First-principles data

At the GGA-PBEsol level, BaAg2VS4 (I222) shows a net moment of 0.13 μB per atom.
At the HSE level, Ge substituting for Nb in KNbO3 (P4mm) (1 in 8) shows a calculated widest gap near the Fermi level of 2.793 eV, a calculated gap between filled and empty levels of 0.000 eV, a net spin moment of the cell of 1 μB and a largest spin moment on one atom of 0.237 μB.
According to MACE-MPA-0 (machine-learned potential), neutral boron at an interstitial site in 211 MAX phase Ta₂AlC (pure-element reservoirs, 32-atom supercell) (remark: doubtful) has a defect formation energy of 0.59 eV.
At the optPBE-vdW level, a (110)-oriented surface of titanium tantalum telluride TiTa₂Te₄ (C2/m) (6.9 Å slab) shows a net moment of 0.16 μB per atom.
According to GGA-PBEsol, AgGa₂AsSe₂ (I-4m2) has a volume of 23.8 Å³ per atom.
According to r²SCAN, a zirconium atom occupying a scandium lattice site (11-fold site) in scandium tungsten antimonide Sc₆WSb₂ (P31m) (1/18 substitution) has a calculated gap between filled and empty levels of 0.000 eV.
According to HSE, ordered Ba₀.₅Ca₀.₅SrZnBi₂ (Cm) has an energy of mixing from BaSrZnBi2 and CaSrZnBi2 in the Cmc21 structure of 4.050 meV/atom.
At the r²SCAN level, an oxygen atom occupying a nitrogen lattice site (site 3 of 4) in ordered Hf₀.₃₇₅Ti₀.₆₂₅N (R-3m) (x_O = 4.17%) shows a lattice constant a of 3.080 Å, a lattice constant c of 60.34 Å, a mean distance from the doped site to its 6 nearest neighbours of 2.296 Å and a change in volume per atom of 0.249 %.
At the SCAN level, a mercury atom occupying an indium lattice site (site 3 of 7) in In₇P₄As₃ (Cm) (x_Hg = 14.3%) shows a calculated gap between filled and empty levels of 0.000 eV.
According to HSE, K2Al2SeS3 (P1) has a median energy of the optical transitions of 8.230 eV and an energy of mixing from KAlS2 and KAlSe2 in the C2/c structure of 1.422 meV/atom.
According to optB88-vdW, an iridium atom occupying a nickel lattice site in B2 nickel monoaluminide (Pm-3m) (1/16 substitution) has a density of states within about 0.4 eV of the Fermi level of 0.421 states/eV per atom.
According to MS-B86bl, the Fe-Rh-Au compound Fe₂RhAu (I4/mmm) (remark: doubtful: it includes the strain energy of another functional's geometry) has an energy of formation of -0.06 eV per atom.